DFT results

[GFN1-xTB (tight binding)] AlB5N3P3 in No. 8, (001) plane strained biaxially by -0.8%: theoretical band gap = 0.53 eV
[PBEsol+D3(BJ)] CsKH4SO5 in Cm (remark: doubtful): hole mass (harmonic mean over directions) = 3.464 m_e
[DFT-PBEsol] tetragonal CsAuCl3 perovskite in No. 139, under uniaxial strain of +0.8% in the [001] direction: mean transverse strain = -0.076 %
[DFT-PBE] 3C-AlN: mean electronic relative permittivity = 4.619, long-wavelength refractive index (mean over directions) = 2.149, birefringence (extraordinary less ordinary index) = 0.000 [measured: electronic permittivity = 4.2 (zinc blende); AlN (P63mc): refractive index = 2.11 (at 1550 nm, 300 K)]